| compound | symmetry | case | theory | result |
|---|---|---|---|---|
| KAg9Zn2 | I41/amd, no. 141 | - | DFT (r2SCAN) | enthalpy of formation 0.0 eV/atom |
| ZnGa2Ge3Te2 | C2, no. 5 | - | hybrid DFT (HSE06) | computed direct gap Eg^dir 0.81 eV; computed fundamental gap including spin–orbit effects 0.61 eV |
| CdSb2Se4 | C2/m, no. 12 | - | DFT (r2SCAN) | enthalpy of formation -0.4 eV/atom |
| BaGa2Se4 | Fddd, no. 70 | neutral V_Se center, selenium chemical potential at its upper limit | r2SCAN+rVV10 | defect formation enthalpy ΔHf 2.7 eV |
| Ba4Hf3S10 | I4/mmm | (001) surface | r2SCAN+rVV10 | surface energy γ 0.5 J/m2 |
| Cu2InBSe4 | I-4 | - | DFT (PBEsol) | weighted surface energy γ̄ (Wulff shape) 0.368 J/m2; fraction of the Wulff shape covered by the predominant {hkl} family 50 %; flatness of the crystal's equilibrium form 1; particle elongation (Gibbs–Wulff construction) 1.2; particle sphericity from the Wulff construction 0.92; E_form (5 nm NP) -0.181 eV/atom |
| Hf5TaGe4 | P4/m, no. 83 | - | DFT (r2SCAN) | shear modulus 98 GPa; Young's modulus E 242 GPa |
| zinc-blende AlP | F-43m | (110) surface | the study of adsorption in HSE06+D4 (starting from r2SCAN's structures) | adsorption energy ΔE_O calculated with HSE06+D4 0.31 eV; adsorption energy ΔE_S calculated with HSE06+D4 -0.27 eV; oxygen adsorption energy minus sulfur adsorption energy using HSE06 with the D4 dispersion correction 0.58 eV |
| Ba3CoNb2O9 | P-3m1, no. 164 | double counting: following, kelvin: 600 | r2SCAN+DMFT at 600 K | smaller of the magnetic-ion shares of the valence and conduction band edge states in DMFT, taken as 0 when no gap exists or a wide band sets it 7 % |
| Zr4Cu3(107) | I4/mmm, no. 139 | - | DFT (r2SCAN) | surface energy γ 1.7 J/m2 |
| CsBi2Br7 | P-1, no. 2 | gap: HSE06 | the Bethe-Salpeter equation (on r2SCAN's bands, from HSE06's gap) | E_opt (lowest bright exciton, band gap from HSE06) 3.12 eV |
| Li2TeI6 | R-3 | - | r2SCAN+D4 | shear modulus 8 GPa; Young's modulus E 20 GPa |
| InTaO3 | C2/m, no. 12 | - | hybrid DFT (HSE06) | computed direct gap Eg^dir 2.49 eV; computed fundamental gap including spin–orbit effects 2.41 eV |
| Na5TbMo4O16 | I41/a, no. 88 | - | DFT (r2SCAN) | shear modulus 24 GPa; Young's modulus E 63 GPa |
| NbMo(310) | Pm-3m, no. 221 | - | DFT (r2SCAN) | WF 3.7 eV |
| YTh3 | C2/m, no. 12 | - | DFT (r2SCAN) | bulk modulus 50 GPa |